{"formula": "Cl substituting for Al at the Σ7 (321)[-111] symmetric tilt grain boundary in CsCl-type NiAl", "case": "substituting for Al 0.2 Å from the boundary plane, one solute atom per 0.92 nm²", "xc": "r²SCAN", "remark": "not checked against measurements; the solute relaxes over 1 Å off that site", "segregation energy from substitutional solution in the NiAl bulk (negative when the solute is bound) [eV]": -1.33}